DFT results

PBEsol gives MgCd2ZnSe4 (space group Amm2) (-3.6% uniaxial strain along [100], other dimensions held) an avg. NN distance r_NN of 2.493 Å, a minimum first-shell coordination distance d_min of Cd of 2.587 Å and a distance from Cd to its farthest first-shell neighbor of 2.619 Å.